First-principles data

We ran HSE06 hybrid DFT on N on O's site near the interface of SiO2 on Si(001) (2-coordinated site (all Si) in amorphous SiO2, 0.5 Å away from interface 2) (remark: one site in one model; this method missed its lab check) and found that its optical (vertical) transition level ε_opt(0→-1) above the valence band edge of Si is 0.24 eV, its relaxation energy after the vertical transition from charge 0 to -1 is 0.13 eV, its optical (vertical) transition level ε_opt(-1→0) above the valence band edge of Si is 0.04 eV, its relaxation energy after the vertical transition from charge -1 to 0 is 0.07 eV and its ΔQ between the relaxed geometries of charge states 0 and -1 is 1.1 amu^½ Å. When interstitial H near the interface of HfO2/SiO2 on Si(110) (1.2 Å into the Si from interface 1, the upper (110) face of Si against SiO2, bonded to 1 O at charge +1, bonded to 1 Si at charge -1) is calculated with HSE06 hybrid DFT (remark: one site in one model; a metastable level; its depth differs with its charge; this method missed its lab check; includes rebonding), the optical (vertical) transition level ε_opt(0→+1) above the valence band edge of Si is 0.53 eV, the relaxation energy after the vertical transition from charge 0 to +1 is 0.50 eV and the ΔQ between the relaxed geometries of charge states +1 and 0 is 7.6 amu^½ Å.